First-principles data

formula & symmetry & case & method & remark & result \\
\hline
HfTiP & P31m & neutral Ti vacancy, 27-atom cell & SCAN & - & D(E) averaged from about 0.4 eV below to about 0.4 eV above E_F 0.533 states/eV per atom \\
Fe6GaSi & P4/mmm & - & HSE06 & - & D(E) averaged from about 0.4 eV below to about 0.4 eV above E_F 0.393 states/eV per atom; spin polarization P close to the Fermi level -39.50 %; maximum site-projected spin moment 2.871 Bohr magnetons \\
NaPdTl2F6 & I4/mmm, #139 & neutral F_i, supercell of 30 atoms & r2SCAN & - & D(E) averaged from about 0.4 eV below to about 0.4 eV above E_F 0.274 states/eV per atom \\
Pu2Ir3Rh3B4 & P6/mmm, #191 & neutral Ir_Rh, supercell of 24 atoms & HSE06 & - & D(E) averaged from about 0.4 eV below to about 0.4 eV above E_F 0.219 states/eV per atom; spin polarization P close to the Fermi level 24.15 %; total spin magnetic moment of the cell 21.5 Bohr magnetons; maximum site-projected spin moment 5.104 Bohr magnetons \\
CrPd9Ag2 & P4/mmm & - & r2SCAN & not the ground state & D(E) averaged from about 0.4 eV below to about 0.4 eV above E_F 1.016 states/eV per atom; spin polarization P close to the Fermi level 26.16 %; maximum site-projected spin moment 3.260 Bohr magnetons \\
Sr2Pd4PAs3 & P-4m2, #115 & - & r2SCAN+SOC & - & D(E) averaged from about 0.4 eV below to about 0.4 eV above E_F 0.483 states/eV per atom \\
Sr2TaNbO6 & P4/mmm & - & AM05 & - & D(E) averaged from about 0.4 eV below to about 0.4 eV above E_F 0.243 states/eV per atom \\
Ta2NbMoTe8 & Imm2, #44 & P_Te (site 4 of 4), 12.5% P doping & SOGGA11 & doubtful: the cells may differ in a second way, such as a distortion that only some of them made, so their differences needn't come from the stated change & D(E) averaged from about 0.4 eV below to about 0.4 eV above E_F 0.561 states/eV per atom \\
TaNbN2 & P-3m1 & S substituting for N, 12.5% S & r2SCAN & - & D(E) averaged from about 0.4 eV below to about 0.4 eV above E_F 0.329 states/eV per atom \\
Ba4PbSn3O12 & Im-3m, #229 & Cr_Sn, 1 in every 6 substituted & PBEsol & - & D(E) averaged from about 0.4 eV below to about 0.4 eV above E_F 0.114 states/eV per atom; spin polarization P close to the Fermi level 89.94 %; total spin magnetic moment of the cell 1.906 Bohr magnetons; maximum site-projected spin moment 1.632 Bohr magnetons \\
Sr2Pt4Zn3Ga & C222, #21 & Mn_Pt (site 1 of 3), 1 in every 12 substituted & r2SCAN & - & D(E) averaged from about 0.4 eV below to about 0.4 eV above E_F 0.388 states/eV per atom; spin polarization P close to the Fermi level -5.99 %; total spin magnetic moment of the cell 3.91 Bohr magnetons; maximum site-projected spin moment 4.142 Bohr magnetons \\
PtPd14Bi & Amm2 & neutral Pd vacancy (site 5 of 7), 32-atom cell & PBEsol & - & D(E) averaged from about 0.4 eV below to about 0.4 eV above E_F 1.460 states/eV per atom \\
Ti3Sn & Pm-3m, #221 & Ga_Sn, 1 in every 8 substituted & optB86b-vdW & - & D(E) averaged from about 0.4 eV below to about 0.4 eV above E_F 1.489 states/eV per atom \\
TiCrCo2 & P4/mmm, #123 & neutral Cr_Ti, supercell of 32 atoms & r2SCAN+rVV10 & doubtful & D(E) averaged from about 0.4 eV below to about 0.4 eV above E_F 0.509 states/eV per atom; spin polarization P close to the Fermi level 69.77 %; total spin magnetic moment of the cell 34.88 Bohr magnetons; maximum site-projected spin moment 2.459 Bohr magnetons \\
Zr4N3 & P-1, #2 & Ti_Zr (5-fold site), 1 in every 16 substituted & PBEsol & - & D(E) averaged from about 0.4 eV below to about 0.4 eV above E_F 0.375 states/eV per atom \\
Hf3Cu4Si4 & C2/m & As substituting for Si (3-fold site), 1 in 12 & HSE06 & - & D(E) averaged from about 0.4 eV below to about 0.4 eV above E_F 0.318 states/eV per atom \\